When Nb2F5 (Im-3m) is calculated with RPBE//rev-vdW-DF2 (remark: has imaginary modes; open d shells are described poorly without a U; on a k-mesh that can miss the band edges), the calculated band gap is 0.2 eV.
We ran DFT (r2SCAN) on Ce-doped tetragonal Hf₀.₅Zr₀.₅O₂ (P42/nmc) with 18.8% of the cation sites substituted (fully relaxed, single Hf₁₃Zr₁₃Ce₆O₆₄ SQS) (remark: not checked against measurements; the tetragonal cell is distorted, and is tetragonal only on average) and found that its calculated band gap (counting any defect levels) is 2.3 eV.
When a B1-MgO/B1-BeO (111) superlattice (m = 4 and n = 2 cation layers, stress σ = 0, P1) is calculated with DD-PBE0 on r2SCAN+rVV10 geometries (remark: not checked against measurements; the rock-salt cell is partly reconstructed; functionals give different space groups), the calculated band gap is 7.5 eV.
When defective monoclinic Hf₀.₂₅Zr₀.₇₅O₂ (P21/c) containing non-charge-compensated O vacancies, 6.25% of O sites (fully relaxed, single Zr₂₄Hf₈O₆₀ SQS) is calculated with DFT (r2SCAN) (remark: not checked against measurements), the calculated band gap (counting any defect levels) is 0.9 eV.
When lutetium-doped AlN, rocksalt phase, doping level 33.3% of cation sites (fully relaxed, single Al₃₂Lu₁₆N₄₈ SQS) is calculated with r2SCAN+rVV10 (remark: the same calculation in HSE06 missed its lab check), the calculated band gap (counting any defect levels) is 1.8 eV.
We ran HSE06 on r2SCAN+rVV10 geometries on polar orthorhombic (Pca21) ZrO2 with Si on 6.25% of the cation sites (clamped to the polar phase's (001) plane at -2% biaxial strain, in its own lowest orientation, one quasi-random Zr30Si2O64 cell) (remark: not checked against measurements) and found that its calculated band gap (counting any defect levels) is 5.5 eV.
When V/N co-substituted polar orthorhombic HfO₂, V at 12.5% of the cation sublattice and N at 6.25% of the anion sublattice (zero external stress, single Hf₂₈V₄O₆₀N₄ SQS cell, concerted ferroelectric switching via tetragonal geometry) is calculated with HSE06 on r2SCAN+rVV10 geometries (remark: the tetragonal structure is distorted), the calculated band gap (at the transition state) is 3.3 eV.
When Ti-alloyed polar Pca2₁ ZrO₂ with Ti on 6.25% of cation sites (film orientation (001), biaxial strain +3%, one Zr₃₀Ti₂O₆₄ SQS, switching path: uniform, via Pbcm, oxygen through the cation planes) is calculated with HSE06 on r2SCAN+rVV10 geometries, the calculated band gap (at the transition state) is 4.2 eV.
When (Ca, V)-codoped w-AlN with Ca on 4.17% and V on 2.08% of cation sites (fully relaxed, single Al₄₅Ca₂VN₄₈ SQS) is calculated with DFT (PBEsol) (remark: the same calculation in HSE06 missed its lab check), the calculated band gap (counting any defect levels) is 1.3 eV.
We ran DFT (r2SCAN) on Pca2₁ HfO₂ with 6.25% Ca on cation sites, compensated by vacancies on 3.12% of O sites ((111) growth plane, 0% biaxial strain, disorder represented by a single quasi-random Hf₃₀Ca₂O₆₂ supercell) (remark: not checked against measurements) and found that its calculated band gap (counting any defect levels) is 4.1 eV.
We ran HSE06 on r2SCAN+rVV10 geometries on B3-type AlN with Sc at 27.1% cation-site occupancy (fully relaxed, single Al₃₅Sc₁₃N₄₈ SQS) (remark: this method missed its lab check) and found that its calculated band gap (counting any defect levels) is 4.2 eV.
We ran rev-vdW-DF2 with spin-orbit coupling on monolayer HfSe₂ on monolayer ZrSe₂ in antiparallel AbC AcB stacking (registry given bottom first, anions in caps, strained to a shared lattice constant a) (remark: not checked against measurements) and found that its calculated band gap is 0.2 eV.
We ran hybrid DFT (HSE06) on polar orthorhombic (Pca21) ZrO2 with La on 3.12% of the cation sites and Cl on 1.56% of the anion sites (stress-free, one quasi-random Zr31LaO63Cl cell) (remark: not checked against measurements) and found that its calculated band gap (counting any defect levels) is 5.4 eV.
When Ti-site co-substituted α-PbO₂-type TiO₂ (4 Sc + 4 Sb, 8-f.u. cell) (lowest in energy of the arrangements tried, relaxed to σ_ij = 0, P2/c space group) is calculated with HSE06 on r2SCAN+rVV10 geometries (remark: not checked against measurements; the α-PbO2-type cell's phonons weren't tested), the calculated band gap is 4.8 eV.
We ran r2SCAN+rVV10 on Ca3 O7 Zr2 (Cmc2₁, #36) (remark: this method missed its lab check) and found that its calculated band gap is 4.6 eV.
We ran DFT (PBEsol) on Nd-doped, O-deficient tetragonal ZrO₂ (P42/nmc) with Nd on 6.25% of cation sites and compensating vacancies on 1.56% of O sites (Zr₃₀Nd₂O₆₃ SQS supercell, one configuration, matched to the polar phase's (111) plane at 0% biaxial strain, own lowest-energy orientation) (remark: not checked against measurements; the tetragonal cell is distorted, and is tetragonal only on average; 4f levels left out) and found that its calculated band gap (counting any defect levels) is 3.9 eV.